First-principles data

praseodymium metaborate (C2/c, no. 15), temperature: 600 K by r2SCAN → lattice thermal conductivity 3.6 W/(m K), isotopically pure lattice thermal conductivity 3.7 W/(m K), lattice thermal conductivity in 100 nm grains 3.3 W/(m K), lattice thermal diffusivity 1.1 mm²/s, isochoric heat capacity 3.26 MJ/(m³ K), heat capacity weighted anharmonic linewidth percent of frequency 3.5
cubic double perovskite Ba2ScTaO6 by r2SCAN → vibrational free energy (50 K) 56 meV/atom, vibrational free energy (100 K) 54 meV/atom, vibrational free energy (200 K) 42 meV/atom, vibrational free energy (298 K) 22 meV/atom, vibrational free energy (600 K) -78 meV/atom, vibrational free energy (1000 K) -267 meV/atom